diffusive transport of cobalt in the bulk of iridium by RPBE (remark: the same calculation in r2SCAN missed its lab check) -> migration energy of the Co–vacancy pair on Ir sites 2.23 eV